DFT results

Task: estimate the GGA-PBEsol result for hafnium titanium carbide (HfTiC) (space group R3m).
Answer: resistivity times mean free path, ρλ (mean over directions) 13.38 10⁻¹⁶ Ω m², resistivity times mean free path, ρλ (in the basal plane) 11.75 10⁻¹⁶ Ω m², resistivity times mean free path, ρλ (along c) 18.54 10⁻¹⁶ Ω m², Poisson's ratio (Hill average) 0.259, longitudinal speed of sound in a polycrystal 5.240 km/s and transverse speed of sound in a polycrystal 2.988 km/s

Q: What does rev-vdW-DF2 give for calcium germanide (CaGe2) (space group I4/mmm)?
A: The formation energy is -0.28 eV per atom.

Task: estimate the PET-MAD-S 1.6 (machine-learned potential) result for CdSe (space group P63/mmc).
Answer: energy relative to the zinc blende structure 124.1 meV/atom

Q: What does GGA-PBEsol give for tantalum vanadium nitride (Ta2VN3) (space group P-6m2)?
A: The elastic constant C44 is 248.1 GPa, the Poisson's ratio (Hill average) is 0.210, the longitudinal speed of sound in a polycrystal is 7.392 km/s, the transverse speed of sound in a polycrystal is 4.478 km/s and the elastic Debye temperature is 685.1 K.